Computed values

crystal & symmetry & method & remark & energy of mixing from YVO4 and ScVO4 in the I41/amd structure [meV/atom] \\
\hline
tetragonal O$_8$ScV$_2$Y & #119 & LDA & doubtful: it includes the strain energy of another functional's geometry & 15.93 \\